Simulation summary

r2SCAN meta-GGA predicts that a substitutional Si impurity at the Y site in YAG (YAG) has a nearest-neighbour Si–O distance, charge state +1 of 1.72 Å, a Si off-site displacement, q = +1 of 0.87 Å, a nearest-neighbour Si–O distance, charge state 0 of 1.73 Å, a Si off-site displacement, q = 0 of 0.80 Å, a nearest-neighbour Si–O distance, charge state -1 of 1.90 Å and a Si off-site displacement, q = -1 of 0.61 Å.

DD-RSH-CAM gives Si on Ge's site in alpha-quartz GeO2 (space group P3121) (remark: this charge state isn't settled) a nearest-neighbour Si–O distance, charge state +1 of 1.57 Å, a Si off-site displacement, q = +1 of 0.14 Å, a nearest-neighbour Si–O distance, charge state 0 of 1.60 Å and a Si off-site displacement, q = 0 of 0.03 Å.

HSE06 hybrid DFT gives Si on O's site in HfO2 (space group Pca21) (on the 4a site with 3 Hf + 1 O neighbours at a mean 2.21 Å) a nearest-neighbour Si–O distance, charge state +6 of 1.76 Å, a Si off-site displacement, q = +6 of 1.74 Å, a nearest-neighbour Si–O distance, charge state +2 of 1.72 Å, a Si off-site displacement, q = +2 of 1.10 Å, a nearest-neighbour Si–O distance, charge state 0 of 1.81 Å and a Si off-site displacement, q = 0 of 0.86 Å.

DD-RSH-CAM predicts that Si in an interstitial position in corundum (alumina) has a nearest-neighbour Si–O distance, charge state +4 of 1.75 Å, a nearest-neighbour Si–O distance, charge state +3 of 1.61 Å, a nearest-neighbour Si–O distance, charge state +2 of 1.65 Å, a nearest-neighbour Si–O distance, charge state 0 of 1.83 Å, a nearest-neighbour Si–O distance, charge state -2 of 1.69 Å and a nearest-neighbour Si–Al distance, charge state -4 of 2.15 Å.

r2SCAN meta-GGA predicts that Si on Ta's site in B-Ta2O5 (space group C2/c) has a nearest-neighbour Si–O distance, charge state +3 of 1.62 Å and a Si off-site displacement, q = +3 of 1.62 Å.

HSE06 hybrid DFT predicts that Si on O's site in bixbyite In2O3 (space group Ia-3) (remark: this charge state isn't settled) has a nearest-neighbour Si–O distance, charge state +6 of 1.62 Å, a Si off-site displacement, q = +6 of 1.95 Å, a nearest-neighbour Si–O distance, charge state +5 of 1.62 Å, a Si off-site displacement, q = +5 of 1.96 Å, a nearest-neighbour Si–O distance, charge state +4 of 1.62 Å and a Si off-site displacement, q = +4 of 2.67 Å.

DD-RSH-CAM predicts that a substitutional Si impurity at the Nb site in B-niobium pentoxide has a nearest-neighbour Si–O distance, charge state +3 of 1.62 Å, a Si off-site displacement, q = +3 of 1.66 Å, a nearest-neighbour Si–O distance, charge state -1 of 1.74 Å and a Si off-site displacement, q = -1 of 0.24 Å.

DD-RSH-CAM gives Si on Zr's site in ZrO2 (space group Pca21) (remark: this charge state isn't settled) a nearest-neighbour Si–O distance, charge state -2 of 1.73 Å and a Si off-site displacement, q = -2 of 0.56 Å.